Computed values

Calculations on a (100)-oriented surface of tetragonal Zr₂Zn (#139) (4.9 Å film) with r2SCAN yield a theoretical energy gap of 0.00 eV.
Calculations on orthorhombic ordered Na₀.₅Li₀.₅AgCl₂ (#25) with r2SCAN yield an average electron effective mass of 0.40 m₀.
With r2SCAN, we obtain for Ti2IrCo (P4/mmm) a density of states within about 0.4 eV of the Fermi energy of 0.558 states/eV per atom and a max. atomic spin moment m_s of 1.605 μB.
With HSE06, we obtain for neutral antisite As on the In sublattice (As_In) in trigonal ordered In₀.₅Ga₀.₅P₀.₅As₀.₅ (#156) (36-atom cell) (remark: doubtful) a total spin moment m_s of the cell of 0.000 μB.